| Formula | Symmetry | System | Method | Result |
|---|---|---|---|---|
| Al1 N1 | P6_3mc, #186 | ordered alloy with Mn substituting for 1 of 8 Al atoms, wurtzite phase, neutral Al7MnN8 cell with P3m1 symmetry | r2SCAN meta-GGA | average lattice constant a (per host unit cell) 3.132 angstrom; average lattice parameter c referred to the host unit cell 4.975 angstrom; local magnetic moment on Mn 3.59 Bohr magnetons; (V_alloy − V_host) per Mn atom 2.9 Å³ |
| Si | Fd-3m, #227 | ordered alloy with Mg substituting for 1 of 16 Si atoms, neutral Si15Mg supercell, space group F-43m | r2SCAN meta-GGA | average lattice constant a (per host unit cell) 5.502 angstrom; (V_alloy − V_host) per Mg atom 11.1 Å³ |
| Ga1 N1 | P6_3mc, #186 | ordered alloy with In substituting for 1 of 4 Ga atoms, wurtzite phase, neutral Ga3InN4 cell with P3m1 symmetry, In ordered in complete (0001) layers | GGA-PBEsol | average lattice constant a (per host unit cell) 3.266 angstrom; average lattice parameter c referred to the host unit cell 5.359 angstrom |